Calculated properties

Formula, Space group, Case, Method, Remark, Result
cubic barium stannate, -, "Li_Sn, 1 in 8", GAM, doubtful: it includes the strain energy of another functional's geometry, substitution energy E_sub 4.3 eV
Ti3VCN3, No. 160, "B_N (site 2 of 3), 1 in 12", PBEsol, -, density of electronic states g(E) within roughly 0.4 eV on either side of the Fermi level 0.407 states/eV per atom
ordered WS1.75Te0.25, No. 6, "Se_S (site 7 of 7), 1 in 28", LDA, doubtful: it includes the strain energy of another functional's geometry, substitution energy E_sub 0.6 eV
Co8Fe5RuNi2, Fmm2, -, PBEsol, -, average distance d_avg from Ru to the 12 nearest atoms 2.492 Å
ordered Sn0.2Ge0.8Te, No. 8, "(010) slab, 6.3 Å film", r²SCAN+rVV10, -, ionization energy 4.8 eV
Fe3Ni7, No. 12, "(100) slab, 12.4 Å film", PBEsol+DMFT, -, theoretical VBM–CBM gap 0.0 eV
ZrNbCAs, No. 164, -, optB88-vdW, -, density of electronic states g(E) within roughly 0.4 eV on either side of the Fermi level 0.238 states/eV per atom
SnZrBr6, No. 148, "(11-20) slab, 13.6 Å film", PBEsol, "doubtful: the cells may differ in a second way, such as a distortion that only some of them made, so their differences needn't come from the stated change", theoretical VBM–CBM gap 2.2 eV
CoNi2Al4, C2/m, "(100) surface, 8.8 Å film", PBEsol, -, density of electronic states g(E) within roughly 0.2 eV on either side of the Fermi level 0.383 states/eV per atom
Ni3Fe3Cu2, No. 65, -, r²SCAN, -, density of electronic states g(E) within roughly 0.4 eV on either side of the Fermi level 0.666 states/eV per atom; spin polarization near EF -59.54 %; polycrystalline shear modulus in the Voigt-Reuss-Hill approximation 78.00 GPa; polycrystalline Young's modulus (Hill) 205.4 GPa; largest normal-mode wavenumber at the simulation cell's Brillouin-zone center 289.1 cm-1; maximum local spin moment 3.095 μB
half-Heusler VCoGe, -, -, PBEsol, doubtful, static k value 43
cristobalite silica, No. 92, "Au_Si, 12.5% Au", r²SCAN, -, average distance from the impurity site to the 4 nearest atoms 1.943 Å; relative variation of the volume per atom 2.382 %
Ti2W3C2N3, P3m1, "S substituting for C (next to 6 W), 1 in 8", PBEsol, -, density of electronic states g(E) within roughly 0.4 eV on either side of the Fermi level 0.449 states/eV per atom; total magnetization of the cell 0.000 μB; maximum local spin moment 0.000 μB
SrPS4, No. 2, "(010) slab, 12.7 Å film", HSE12, -, theoretical minimum direct energy gap 3.834 eV
Cd4Sn5GeO16, P-1, "neutral O vacancy (site 4 of 8), 52-atom cell", HSE06, -, theoretical maximum gap around the Fermi energy 1.887 eV; theoretical highest occupied to lowest unoccupied eigenvalue gap 1.887 eV
Ti2GaC, No. 166, "(11-20) slab, 9.1 Å film", r²SCAN+SOC, -, specific surface energy 2.6 J/m²
HfTaNb, No. 107, "(100) slab, 6.7 Å film", r²SCAN, -, theoretical VBM–CBM gap 0.0 eV
SrHfP2, No. 160, -, r²SCAN+SOC, doubtful: it includes the strain energy of another functional's geometry, ΔHf -1.3 eV per atom
CrSnO2, No. 194, "neutral Cr_i, 32-atom cell, from the pure elements", LDA, doubtful: it includes the strain energy of another functional's geometry, defect formation energy 2.3 eV
Co3IrAl2Ga2, No. 47, -, PET-OMat-S (machine-learned potential), -, polycrystalline shear modulus in the Voigt-Reuss-Hill approximation 77.48 GPa; polycrystalline Young's modulus (Hill) 203.8 GPa; largest normal-mode wavenumber at the simulation cell's Brillouin-zone center 364.0 cm-1; enthalpy of mixing ΔH_mix from the Pmmm end members Co3IrAl4 and Co3IrGa4 3.982 meV per atom; polycrystalline Poisson's ratio ν (Hill average) 0.315; polycrystalline longitudinal elastic wave velocity vl 5.526 km s⁻¹
Tl4ZrTe4, No. 12, -, r²SCAN+rVV10, -, theoretical VBM–CBM gap 0.6 eV
Ba3SiGe2O9, R-3m, -, PBEsol, -, transverse elastic wave velocity in the polycrystal 3.433 km s⁻¹; elastic-constant Debye temperature TD 487.9 K
Mg3GeSi4N8, No. 5, "neutral V_Si (site 2 of 3), 32-atom cell, from the pure elements", PBEsol, -, defect formation energy 5.3 eV
ordered Hg0.75Zn0.25Se0.5Te0.5, No. 160, "(11-20) slab, 6.6 Å film", GAM, -, theoretical minimum direct energy gap 0.946 eV
CsAlTe2, No. 140, "(100) slab, 9.0 Å film", LAK, -, ionization energy 5.5 eV
Sr2AcYO4I2, No. 38, -, PBEsol, -, ΔHf -2.9 eV per atom
MgSnSb2, I-42d, -, HSE06, -, a 6.559 Å; c 12.88 Å; mass density 4.632 g/cc; mean NN distance 2.822 Å; min. internuclear distance 2.822 Å
Ba2ZnNSb, No. 11, -, HSE06, -, ΔHf -0.8 eV per atom
ordered Ti2PtSi1.5Ge0.5, No. 38, -, r²SCAN, -, ΔHf -0.9 eV per atom
Ca2GeS4, No. 70, "(010) slab, 12.1 Å film", HSE06, -, theoretical minimum direct energy gap 3.286 eV
Mg3Zn8Ga, No. 8, "neutral V_Mg (next to 1 Ga, 3 Mg and 12 Zn), 36-atom cell", HSEsol, -, density of electronic states g(E) within roughly 0.4 eV on either side of the Fermi level 0.261 states/eV per atom
BaZnAl2, No. 166, "(11-20) slab, 8.6 Å film", AM05, -, density of electronic states g(E) within roughly 0.2 eV on either side of the Fermi level 0.622 states/eV per atom